Simulation summary

Ir₂RhAl₃ (space group P3̄m1) / LAK / energy of mixing ΔE_mix (reference states: IrAl and RhAl, both in space group Pm3̄m) -2.038 meV/atom